1. CSi, Mnᵢ migration, 3C, singly positive: CCSD(T) embedded in RPA+ (remark: At the highest saddle the closed shell isn't the lowest electronic state; If the spin changes on the way, to 4 unpaired electrons, the barrier in r2SCAN could be as low as 2.45 eV; If the spin changes on the way, to 4 unpaired electrons, the barrier in HSE06 could be as low as 2.24 eV; If the spin changes on the way, to 2 unpaired electrons, the barrier in r2SCAN in the smaller cell could be as low as 3.25 eV; this method missed its lab check) three-dimensional diffusion barrier 4.04 eV